DFT results

Interstitial C in silicon-I (ground-state structure at each charge state q) was studied in DD-r²SCAN, where its relaxation volume (charge +1, Fermi level at the valence band top) equals 9.6 Å³, its relaxation volume (charge +1, Fermi level at the conduction band bottom) equals 6.8 Å³, its slope of the formation energy with tensile biaxial strain in the (001) plane (charge +1, Fermi level at the valence band top, minimum over orientations) equals -154 meV/%, its slope of the formation energy with tensile biaxial strain in the (001) plane (charge +1, Fermi level at the valence band top, maximum over orientations) equals 83 meV/%, its slope of the formation energy with tensile strain under uniaxial stress along [110] (charge +1, Fermi level at the valence band top, minimum over orientations) equals -72 meV/% and its slope of the formation energy with tensile strain under uniaxial stress along [110] (charge +1, Fermi level at the valence band top, maximum over orientations) equals 92 meV/%. A complex of a N vacancy defect and a B atom occupying an Al lattice site in wurtzite aluminum nitride (ground-state structure at each charge state q) was studied in DFT (r2SCAN) (remark: not checked against measurements), where its relaxation volume (charge +1, Fermi level at the valence band top) equals -8.2 Å³, its relaxation volume (charge +1, Fermi level at the conduction band bottom) equals -1.5 Å³, its slope of the formation energy with tensile biaxial strain in the (001) plane (charge +1, Fermi level at the valence band top) equals 212 meV/%, its slope of the formation energy with tensile strain under uniaxial stress along [100] (charge +1, Fermi level at the valence band top, minimum over orientations) equals 35 meV/% and its slope of the formation energy with tensile strain under uniaxial stress along [100] (charge +1, Fermi level at the valence band top, maximum over orientations) equals 158 meV/%. Within hybrid DFT (HSE06), a complex of interstitial H and an O atom occupying a N lattice site in boron nitride (BN) (space group F4̄3m) (ground-state structure at each charge state q) (remark: not checked against measurements) is found to have a relaxation volume (charge 0) of 4.6 Å³, a slope of the formation energy with tensile biaxial strain in the (001) plane (charge 0) of -181 meV/%, a slope of the formation energy with tensile strain under uniaxial stress along [110] (charge 0, minimum over orientations) of -126 meV/% and a slope of the formation energy with tensile strain under uniaxial stress along [110] (charge 0, maximum over orientations) of -57 meV/%. A complex of a Mg vacancy defect and a Na atom occupying a Mg lattice site in rocksalt magnesium oxide (ground-state structure at each charge state q) was studied in DFT (r2SCAN) (remark: not checked against measurements), where its relaxation volume (charge -1, Fermi level at the valence band top) equals 6.6 Å³ and its relaxation volume (charge -1, Fermi level at the conduction band bottom) equals -3.2 Å³. As solute atom at an Au lattice site, coherent TB on (111), in gold (Au) (space group Fm3̄m) was studied in r²SCAN (VASP), where its relaxation volume (far from the fault) equals 1.9 Å³. Within DFT (r2SCAN), interstitial O next to interstitial O in alpha-quartz SiO2 (space group P3221) (in its lowest form at each charge) (remark: not checked against measurements) is found to have a relaxation volume (charge -1, Fermi level at the valence band top) of 41.4 Å³ and a relaxation volume (charge -1, Fermi level at the conduction band bottom) of 26.5 Å³. Within DFT (r2SCAN), a Ga atom occupying a Sn lattice site in rutile tin dioxide (space group P4₂/mnm) (ground-state structure at each charge state q) (remark: not checked against measurements) is found to have a relaxation volume (charge -1, Fermi level at the valence band top) of -4.1 Å³, a relaxation volume (charge -1, Fermi level at the conduction band bottom) of -12.7 Å³, a slope of the formation energy with tensile biaxial strain in the (001) plane (charge -1, Fermi level at the valence band top) of 36 meV/% and a slope of the formation energy with tensile strain under uniaxial stress along [100] (charge -1, Fermi level at the valence band top) of 7 meV/%. A complex of a C vacancy defect and a N atom occupying a C lattice site in rocksalt titanium carbide (ground-state configuration along the migration path) was studied in DFT (r2SCAN) (remark: a rival form or path lies close; not checked against measurements), where its relaxation volume equals -0.8 Å³. Within DFT (r2SCAN), an In atom occupying a Si lattice site in nickel monosilicide (NiSi) (space group Pnma) is found to have a relaxation volume (192-site supercell) of 8.9 Å³, a distance from the defect atom to the nearest Ni atom of 2.47 Å, a displacement of the In defect atom from the center of its site of 0.12 Å and a Bader charge of the In defect atom of 0.59 e. Within DFT (r2SCAN), P on Mo's site in Mo (space group Im-3m) is found to have a relaxation volume (216-site supercell) of -4.4 Å³, a distance from the defect atom to the nearest Mo atom of 2.72 Å and a Bader charge of the P defect atom of -1.03 e. A Ge atom occupying a Si lattice site in zirconium disilicide (ZrSi₂) (space group Cmcm) (Si 4c site with nearest-neighbor Si at 2.60 Å) was studied in DFT (r2SCAN), where its relaxation volume (216-site supercell) equals 2.4 Å³, its distance from the defect atom to the nearest Si atom equals 2.64 Å and its Bader charge of the Ge defect atom equals -0.63 e. Within DFT (r2SCAN), Ti on Ir's site in Ir (space group Fm-3m) is found to have a relaxation volume (216-site supercell) of 0.4 Å³, a distance from the defect atom to the nearest Ir atom of 2.70 Å and a Bader charge of the Ti defect atom of 1.62 e. A Hf atom occupying a Ge lattice site in hexagonal germanium dioxide (ground-state structure at each charge state q) was studied in hybrid DFT (HSE06) (remark: not checked against measurements), where its relaxation volume (charge 0) equals 20.1 Å³, its slope of the formation energy with tensile biaxial strain in the (001) plane (charge 0) equals -70 meV/%, its slope of the formation energy with tensile strain under uniaxial stress along [100] (charge 0, minimum over orientations) equals -43 meV/% and its slope of the formation energy with tensile strain under uniaxial stress along [100] (charge 0, maximum over orientations) equals 7 meV/%. Within DFT (PBEsol), a complex of an O vacancy defect and a N atom occupying an O lattice site in wurtzite zinc oxide (ground-state configuration along the migration path) (remark: a rival form or path lies close; not checked against measurements) is found to have a relaxation volume (charge +1, Fermi level at the valence band top) of 12.1 Å³ and a relaxation volume (charge +1, Fermi level at the conduction band bottom) of 13.7 Å³. Within DD-r²SCAN, interstitial Co in zincblende Si₀.₅Ge₀.₅ (ordered phase of the alloy, minimum-energy defect configuration at each q) (remark: the spin is unsure; not checked against measurements) is found to have a relaxation volume (charge 0) of 4.8 Å³, a slope of the formation energy with tensile biaxial strain in the (001) plane (charge 0) of -34 meV/% and a slope of the formation energy with tensile strain under uniaxial stress along [110] (charge 0) of -16 meV/%. Within DFT (r2SCAN), a Sb atom occupying a N lattice site in α-gallium nitride (ground-state structure at each charge state q) (remark: not checked against measurements) is found to have a relaxation volume (charge +1, Fermi level at the valence band top) of 24.0 Å³, a relaxation volume (charge +1, Fermi level at the conduction band bottom) of 29.7 Å³, a slope of the formation energy with tensile biaxial strain in the (001) plane (charge +1, Fermi level at the valence band top) of -428 meV/%, a slope of the formation energy with tensile strain under uniaxial stress along [100] (charge +1, Fermi level at the valence band top, minimum over orientations) of -167 meV/% and a slope of the formation energy with tensile strain under uniaxial stress along [100] (charge +1, Fermi level at the valence band top, maximum over orientations) of -133 meV/%. A Cr atom occupying a Si lattice site in 4H-silicon carbide (ground-state structure at each charge state q) was studied in DD-r²SCAN (remark: not checked against measurements), where its relaxation volume (charge -1, Fermi level at the valence band top) equals 5.2 Å³, its relaxation volume (charge -1, Fermi level at the conduction band bottom) equals 4.8 Å³, its slope of the formation energy with tensile biaxial strain in the (001) plane (charge -1, Fermi level at the valence band top) equals -150 meV/%, its slope of the formation energy with tensile strain under uniaxial stress along [100] (charge -1, Fermi level at the valence band top, minimum over orientations) equals -93 meV/% and its slope of the formation energy with tensile strain under uniaxial stress along [100] (charge -1, Fermi level at the valence band top, maximum over orientations) equals -43 meV/%. Within hybrid DFT (HSE06), Si on P's site in zinc-blende InP (space group F-43m) (in its lowest form at each charge) is found to have a relaxation volume (charge 0) of 5.3 Å³, a slope of the formation energy with tensile biaxial strain in the (001) plane (charge 0) of -21 meV/%, a slope of the formation energy with tensile strain under uniaxial stress along [110] (charge 0, minimum over orientations) of -28 meV/% and a slope of the formation energy with tensile strain under uniaxial stress along [110] (charge 0, maximum over orientations) of 6 meV/%. Within DFT (r2SCAN), migration of the Br interstitial in titanium disilicide (TiSi₂) (space group Fddd) (Br on the Si site with that atom kicked out in the ground state, at the highest saddle point for 3D diffusion, where Br has 2 Ti and 6 Si neighbors and host Si is off-lattice) (remark: rough, from a coarse k-mesh) is found to have a relaxation volume of 29.5 Å³. Within DFT (r2SCAN), a Ta atom occupying an Al lattice site in copper dialuminide (CuAl₂) (space group I4/mcm) is found to have a relaxation volume (192-site supercell) of 1.2 Å³, a distance from the defect atom to the nearest Al atom of 2.67 Å, a displacement of the Ta defect atom from the center of its site of 0.23 Å and a Bader charge of the Ta defect atom of 0.11 e. Within DFT (r2SCAN), substitutional Hf in α-aluminum (remark: the same calculation in PBEsol missed its lab check) is found to have a relaxation volume of 7.3 Å³, a slope of the formation energy with tensile biaxial strain in the (111) plane of -50 meV/% and a slope of the formation energy with tensile strain under uniaxial stress along [100] of -14 meV/%. Substitutional In in bcc tungsten was studied in DFT (PBEsol) (remark: this method missed its lab check), where its relaxation volume equals 3.3 Å³, its slope of the formation energy with tensile biaxial strain in the (110) plane equals -78 meV/% and its slope of the formation energy with tensile strain under uniaxial stress along [100] equals -30 meV/%. Interstitial Rh in beta-silicon nitride (space group P6₃/m) (ground-state structure at each charge state q) was studied in DFT (r2SCAN) (remark: not checked against measurements), where its relaxation volume (charge +1, Fermi level at the valence band top) equals 3.1 Å³ and its relaxation volume (charge +1, Fermi level at the conduction band bottom) equals 5.4 Å³. Within DFT (r2SCAN), a vanadium atom occupying a Ta lattice site in B1 tantalum carbide (remark: not checked against measurements) is found to have a relaxation volume of -2.6 Å³, a local moment on the solute of 1.3 μB, a change in the total moment from the defect of 1.3 μB, a slope of the formation energy with tensile biaxial strain in the (001) plane of 89 meV/% and a slope of the formation energy with tensile strain under uniaxial stress along [100] of 38 meV/%. Si on Hf's site next to interstitial O in HfO2 (space group Pca21) (in its lowest form at each charge) was studied in DD-r²SCAN (remark: not checked against measurements), where its relaxation volume (charge +1, Fermi level at the valence band top) equals 4.5 Å³ and its relaxation volume (charge +1, Fermi level at the conduction band bottom) equals 6.3 Å³. Within hybrid DFT (HSE06), a complex of an O vacancy defect and a F atom occupying an O lattice site in α-alumina (ground-state structure at each charge state q) (remark: not checked against measurements) is found to have a relaxation volume (charge 0) of 4.1 Å³. Within hybrid DFT (HSE06), interstitial C in monoclinic zirconia (ground-state configuration along the migration path) (remark: a rival form or path lies close; not checked against measurements) is found to have a relaxation volume (charge +4, Fermi level at the valence band top) of 15.5 Å³ and a relaxation volume (charge +4, Fermi level at the conduction band bottom) of 13.2 Å³. Within hybrid DFT (HSE06), N on P's site next to O on P's site in zinc-blende GaP (space group F-43m) (in its lowest form at each charge) (remark: not checked against measurements) is found to have a relaxation volume (charge -1, Fermi level at the valence band top) of -36.0 Å³, a relaxation volume (charge -1, Fermi level at the conduction band bottom) of -32.8 Å³, a slope of the formation energy with tensile biaxial strain in the (001) plane (charge -1, Fermi level at the valence band top, minimum over orientations) of 168 meV/%, a slope of the formation energy with tensile biaxial strain in the (001) plane (charge -1, Fermi level at the valence band top, maximum over orientations) of 327 meV/%, a slope of the formation energy with tensile strain under uniaxial stress along [110] (charge -1, Fermi level at the valence band top, minimum over orientations) of 19 meV/% and a slope of the formation energy with tensile strain under uniaxial stress along [110] (charge -1, Fermi level at the valence band top, maximum over orientations) of 162 meV/%. Within hybrid DFT (HSE06), a complex of a Si atom occupying a Ga lattice site and a N atom occupying an O lattice site in IGZO (InGaZnO₄) (space group P2/m) (ordered cation arrangement, most stable geometry at each charge q) (remark: not checked against measurements) is found to have a relaxation volume (charge +2, Fermi level at the valence band top) of 5.3 Å³, a relaxation volume (charge +2, Fermi level at the conduction band bottom) of 12.7 Å³, a slope of the formation energy with tensile biaxial strain in the (001) plane (charge +2, Fermi level at the valence band top) of 130 meV/% and a slope of the formation energy with tensile strain under uniaxial stress along [100] (charge +2, Fermi level at the valence band top) of 9 meV/%. Within DFT (PBEsol), a Sn atom occupying a Si lattice site in alpha-molybdenum disilicide (remark: not checked against measurements) is found to have a relaxation volume of 9.0 Å³, a slope of the formation energy with tensile biaxial strain in the (001) plane of -173 meV/% and a slope of the formation energy with tensile strain under uniaxial stress along [100] of -64 meV/%. Within DFT (PBEsol), a Hf atom occupying a Ta lattice site in theta-tantalum nitride (remark: not checked against measurements) is found to have a relaxation volume of 2.1 Å³, a slope of the formation energy with tensile biaxial strain in the (001) plane of -84 meV/% and a slope of the formation energy with tensile strain under uniaxial stress along [100] of -29 meV/%. Within hybrid DFT (HSE06), a vacancy of Cu in Cu2O (space group Pn-3m) (in its lowest form at each charge) (remark: not checked against measurements) is found to have a relaxation volume (charge -1, Fermi level at the valence band top) of -5.5 Å³, a relaxation volume (charge -1, Fermi level at the conduction band bottom) of -9.4 Å³, a slope of the formation energy with tensile biaxial strain in the (001) plane (charge -1, Fermi level at the valence band top) of 12 meV/%, a slope of the formation energy with tensile strain under uniaxial stress along [110] (charge -1, Fermi level at the valence band top, minimum over orientations) of 0 meV/% and a slope of the formation energy with tensile strain under uniaxial stress along [110] (charge -1, Fermi level at the valence band top, maximum over orientations) of 8 meV/%.